compound  symmetry  system  method  remark  electron affinity [eV]  measured
TlGaSSe  -  2D form  DFT-LDA  doubtful  4.96  -
InAl2GaSe6  Cm, monoclinic  2D form, 1 monolayer  PBE+D3(BJ)  doubtful  5.28  -
Sc2Sb2Se3STe2  -  sheet  DFT-LDA  doubtful  5.03  -
CaCd2P2  P-3m1  (11-20) surface, 8.6 Å film  r2SCAN meta-GGA  -  3.39  -
hexagonal yttrium oxysulphide (11-20) surface  -  5.6 Å thick layer  DFT-LDA  -  2.48  -
MgO (magnesium oxide)  Fm-3m, cubic  (110) surface, 6.0 Å thick layer  HSE06@PBE  -  2.45  MgO (rocksalt, Fm-3m): electron affinity 0.85 eV (300 K)
Si3Ge2Sn (010) surface  Imm2, orthorhombic  6.0 Å thick hydrogen-passivated film  DFT (PBE)  -  3.24  -
r-boron nitride  -  2D form, 2 monolayers  MS2  doubtful  0.93  BN (cubic, F-43m): electron affinity -0.3 eV
FeOCl (iron oxychloride)  Pmmn, orthorhombic  2D form, 2 monolayers  LDA+U  doubtful  6.04  -
AlBN2 (010) surface  Pmc21, orthorhombic  5.0 Å thick layer  HSE06 hybrid DFT  -  3.52  -
BiSbSeTe2  R3m, rhombohedral  2D form, 2 monolayers  HSE06@PBE  doubtful  4.27  -
Sb2BiBrI2 (100) surface  P21, monoclinic  8.7 Å thick layer  PBE+D4  -  4.18  -
t-hafnia (101) surface  -  11.9 Å thick layer  r2SCAN meta-GGA  -  2.45  HfO2 (phase not stated): electron affinity 2.5 eV
β-silicon carbide (110) surface  -  9.3 Å thick hydrogen-passivated film  DFT-LDA  -  3.29  -
RbGdSe2 (11-20) surface  R-3m, rhombohedral  6.3 Å thick layer  DFT (PBEsol)  -  3.16  -
BaSnF4 (barium tetrafluorostannate)  P4/nmm, tetragonal  2D form, 2 monolayers  PBE+D3(BJ)  -  2.12  -
Ga2AlAs3 (010) surface  Imm2, orthorhombic  18.3 Å thick layer  HSE06@PBE  -  3.84  -
CuPt-ordered Ga2PAs  R3m  (11-20) surface, 8.0 Å film  DFT (PBE)  -  3.97  -
Pb2SSe  R-3m  (11-20) surface, 8.5 Å film  HSE06 hybrid DFT  -  3.23  -
In3PAsSb (100) surface  Imm2, orthorhombic  8.7 Å thick layer  DFT (PBE)  -  4.05  -
SrS (strontium sulfide)  -  (110)-oriented film, approximately 8 Å thick, with Sn on the outermost Sr sites  SCAN  -  4.17  -
CaGaGeH  P3m1  (11-20) surface, 4.2 Å film  LAK  -  3.45  -
InCu3O2 (0001) surface  R-3m, rhombohedral  6.5 Å thick layer  DFT (PBEsol)  -  3.89  -
rutile TiO2  P42/mnm  (100) surface, 9.2 Å film  DFT (PBE)  -  5.34  TiO2 (rutile, P42/mnm): electron affinity 3.9 eV (approximate)